formula & symmetry & system & method & remark & result \\
\hline
ordered PbZr$_{0.5}$Ti$_{0.5}$O$_3$ & R3m, No. 160 & $\mathrm{Si_{i}}$ center & DFT-HSE06 & this charge state isn't settled & distance from the Si atom to its nearest neighbour, O (charge +4) 1.69 Å; distance from the Si atom to its nearest neighbour, O (charge +2) 1.64 Å; distance from the Si atom to its nearest neighbour, O (charge 0) 1.67 Å \\
alpha-Ga2O3 & R-3c & interstitial Si & DFT-HSE06 & this charge state isn't settled & distance from the Si atom to its nearest neighbour, O (charge +4) 1.79 Å; distance from the Si atom to its nearest neighbour, O (charge +2) 1.65 Å \\
ferroelectric lithium tantalate & R3c, No. 161 & $\mathrm{Si_{i}}$ center & DFT-r2SCAN & the guest may have taken a host atom's site & distance from the Si atom to its nearest neighbour, O (charge +4) 1.78 Å \\
ordered Hf$_{0.5}$Zr$_{0.5}$O$_2$ & P-1, No. 2 & $\mathrm{Si_{O}}$ center, ordered alloy, 2i site coordinated by 1 Hf, 2 Zr and 1 O, mean distance 2.20 Å & DD-RSH-CAM & - & distance from the Si atom to its nearest neighbour, O (charge 0) 1.74 Å; displacement of the Si atom from the lattice site (charge 0) 1.34 Å; distance from the Si atom to its nearest neighbour, Zr (charge -2) 2.43 Å; displacement of the Si atom from the lattice site (charge -2) 1.11 Å \\
ZrO2 & P42/nmc & interstitial Si & DD-RSH-CAM & the guest may have taken a host atom's site & distance from the Si atom to its nearest neighbour, O (charge 0) 1.66 Å \\
rutile germania & P4$_2$/mnm, No. 136 & $\mathrm{Si_{O}}$ center & DFT-r2SCAN & this charge state isn't settled & distance from the Si atom to its nearest neighbour, O (charge +1) 1.81 Å; displacement of the Si atom from the lattice site (charge +1) 1.19 Å \\
trigonal yttrium oxyfluoride & - & $\mathrm{Si_{i}}$ center & DFT-HSE06 & this charge state isn't settled & distance from the Si atom to its nearest neighbour, O (charge +2) 1.71 Å; distance from the Si atom to its nearest neighbour, O (charge 0) 1.77 Å; distance from the Si atom to its nearest neighbour, O (charge -2) 1.77 Å; distance from the Si atom to its nearest neighbour, O (charge -3) 1.77 Å \\
tetragonal hafnia & - & $\mathrm{Si_{Hf}}$ center & DD-RSH-CAM & this charge state isn't settled & distance from the Si atom to its nearest neighbour, O (charge +4) 1.67 Å; displacement of the Si atom from the lattice site (charge +4) 0.11 Å; distance from the Si atom to its nearest neighbour, O (charge 0) 1.66 Å; displacement of the Si atom from the lattice site (charge 0) 0.00 Å; distance from the Si atom to its nearest neighbour, O (charge -2) 1.64 Å; displacement of the Si atom from the lattice site (charge -2) 0.12 Å \\
alpha-TeO2 & P41212 & interstitial Si & DD-RSH-CAM & this charge state isn't settled & distance from the Si atom to its nearest neighbour, O (charge +4) 1.60 Å; distance from the Si atom to its nearest neighbour, O (charge +3) 1.60 Å; distance from the Si atom to its nearest neighbour, O (charge +2) 1.60 Å; distance from the Si atom to its nearest neighbour, O (charge +1) 1.60 Å \\
indium gallium zinc oxide (ZnInGaO$_4$) & R3m, No. 160 & $\mathrm{Si_{i}}$ center & DFT-HSE06 & the guest may have taken a host atom's site; this charge state isn't settled & distance from the Si atom to its nearest neighbour, O (charge +4) 1.63 Å; distance from the Si atom to its nearest neighbour, O (charge +3) 1.64 Å \\
ferroelectric lithium niobate & - & $\mathrm{Si_{O}}$ center & DFT-r2SCAN & - & distance from the Si atom to its nearest neighbour, O (charge +6) 1.78 Å; displacement of the Si atom from the lattice site (charge +6) 3.30 Å; distance from the Si atom to its nearest neighbour, O (charge +4) 1.78 Å; displacement of the Si atom from the lattice site (charge +4) 2.13 Å; distance from the Si atom to its nearest neighbour, O (charge +2) 1.67 Å; displacement of the Si atom from the lattice site (charge +2) 1.58 Å \\